DFT results

1. Rb2K3PuCl8 [C2/m]: r2SCAN+rVV10 (remark: the magnetic order is undecided) maximum on-site magnetic moment 4.71 μ_B, saturation magnetic polarisation Js 0.12 T, energy by which FM order is favored over the best competing order 0.0 meV per magnetic atom
2. Na7V2O2Cl9 [No. 71]: r2SCAN+U+rVV10 maximum on-site magnetic moment 1.56 μ_B, saturation magnetic polarisation Js 0.00 T, energy by which FM order is favored over the best competing order -13 meV per magnetic atom
3. Sc2TiSi [I-4]: DFT-r2SCAN maximum on-site magnetic moment 1.18 μ_B, saturation magnetic polarisation Js 0.00 T, unsigned degree of spin polarisation at EF 0.0 %, energy by which FM order is favored over the best competing order -132 meV per magnetic atom
4. CeFeSi [P4/nmm]: DFT-r2SCAN maximum on-site magnetic moment 1.48 μ_B, saturation magnetic polarisation Js 0.00 T, unsigned degree of spin polarisation at EF 0.0 %
5. CrFeBe4 [No. 164]: DFT-r2SCAN maximum on-site magnetic moment 2.48 μ_B, saturation magnetic polarisation Js 0.00 T, unsigned degree of spin polarisation at EF 0.0 %, energy by which FM order is favored over the best competing order -89 meV per magnetic atom
6. La2MgZn2 [No. 65]: DFT-r2SCAN maximum on-site magnetic moment 0.17 μ_B, saturation magnetic polarisation Js 0.09 T, unsigned degree of spin polarisation at EF 11 %, energy by which FM order is favored over the best competing order 10 meV per magnetic atom
7. Fe3Ni [No. 221]: DFT-r2SCAN maximum on-site magnetic moment 3.04 μ_B, saturation magnetic polarisation Js 2.35 T, unsigned degree of spin polarisation at EF 64 %, energy by which FM order is favored over the best competing order 86.9 meV per magnetic atom
8. manganese(II) chromate (MnCrO4) [No. 109]: DFT-r2SCAN maximum on-site magnetic moment 2.53 μ_B, saturation magnetic polarisation Js 1.04 T, unsigned degree of spin polarisation at EF 100 %, energy by which FM order is favored over the best competing order 11 meV per magnetic atom [measured: Mn0.5Cr0.5O2 (alloy, orthorhombically distorted rutile, CaCl2 type, Pnnm): saturation moment per atom = 0.107 μB]
9. Co2(PO4)F [C2/m]: r2SCAN+U+rVV10 maximum on-site magnetic moment 2.62 μ_B, saturation magnetic polarisation Js 0.00 T, energy by which FM order is favored over the best competing order -8 meV per magnetic atom
10. LuFe2Co2 [I4/mmm]: DFT-PBE maximum on-site magnetic moment 2.45 μ_B, saturation magnetic polarisation Js 1.14 T, unsigned degree of spin polarisation at EF 29 %, energy by which FM order is favored over the best competing order 46 meV per magnetic atom
11. KVCl3 [Pnma]: r2SCAN+U maximum on-site magnetic moment 2.45 μ_B, saturation magnetic polarisation Js 0.00 T, energy by which FM order is favored over the best competing order -90.9 meV per magnetic atom
12. ScPdB [No. 216]: DFT-r2SCAN maximum on-site magnetic moment 0.11 μ_B, saturation magnetic polarisation Js 0.10 T, unsigned degree of spin polarisation at EF 28 %, energy by which FM order is favored over the best competing order 1 meV per magnetic atom